DFT results

With DFT (PBEsol), we obtain for MnPd2Hf (I4/mmm) a net magnetic moment of 0.9 μB per atom. Calculations on MnFr2I2Cl4 (I4/mmm) (-0.5% biaxial strain in the (001) plane) with DFT (PBEsol) yield a net magnetic moment of 0.3 μB per atom.